DFT results

optB88-vdW//rev-vdW-DF2 run on the reaction C2H5* + O* → C2H4* + OH* on Rh(100) (remark: the same calculation in rev-vdW-DF2 missed its lab check; a lower path, on which other bonds change too, may exist) finished: activation energy relative to the separately adsorbed reactants = 0.76 eV
rev-vdW-DF2 run on the reaction ZrCp2Cl2* + H* → ZrCp2Cl* + HCl* on Si-terminated ZrSi2(021) (axes c < a < b) (remark: this method missed its lab check; a lower path, on which other bonds change too, may exist; the barrier may be far too high, as the path may not begin at the reactant's lowest pose) finished: activation energy relative to the separately adsorbed reactants = 1.92 eV
rev-vdW-DF2 run on the reaction MoO2(acac)2* + H* → MoO2(acac)* + Hacac* on Mo(110) precovered with 4.6 H per nm², 1.75 nm² cell, Hacac: acetylacetone (enol), acac: acetylacetonate (remark: this method missed its lab check on clean surfaces' barriers; an adsorbed state may be short-lived; the barrier may be too high, as the path starts above the reactants' lowest state; the barrier may be too low, as DFT didn't follow the whole path; a lower path may have been missed; only an estimate, as no saddle converged) finished: activation energy relative to the separately adsorbed reactants = 2.12 eV
optB88-vdW//rev-vdW-DF2 run on reaction SiH4* + Cl* → SiH3* + HCl* on Ru/Si-terminated CsCl-type RuSi(110) precovered with 7.2 Cl per nm², in-plane cell area 0.97 nm² (remark: the same calculation in rev-vdW-DF2 missed its lab check on clean surfaces' barriers; the surface itself rearranges; the layer rearranges into a higher form than its reference, and a lower one may exist) finished: activation energy relative to the separately adsorbed reactants = 0.89 eV
r2SCAN+rVV10//rev-vdW-DF2 run on surface step MoCl5* + SiCl3* → MoCl4* + SiCl4* at MoSi2(110) in its tetragonal phase with mixed Mo/Si termination (remark: the same calculation in rev-vdW-DF2 missed its lab check) finished: activation energy relative to the separately adsorbed reactants = 0.78 eV
r2SCAN+rVV10//rev-vdW-DF2 run on the reaction Ru(C2H5)Cp(CO)2* + O* → Ru(C2H5)(CO)2* + cyclo[CH(O)CHCHCHCH]* on Ru(0001) precovered with 5.0 O per nm², 1.59 nm² cell (remark: the same calculation in rev-vdW-DF2 missed its lab check on clean surfaces' barriers; the barrier may be too high, as the path starts above the reactants' lowest state; only an estimate, as no saddle converged) finished: activation energy relative to the separately adsorbed reactants = 2.15 eV
RPBE//rev-vdW-DF2 run on Al(CH3)2ClI* + ZrI3* → Zr(CH3)I3* + Al(CH3)ClI* on the Al-terminated D023 ZrAl3(110) surface (remark: the barrier may be too low, as DFT didn't follow the whole path) finished: activation energy relative to the separately adsorbed reactants = 1.32 eV
RPBE//rev-vdW-DF2 run on IrF6* + H* → IrF5* + HF* over Ir(211) at an H precoverage of 5.5 per nm², in-plane cell area 1.09 nm² (remark: only an estimate, as no saddle converged) finished: activation energy relative to the separately adsorbed reactants = 0.99 eV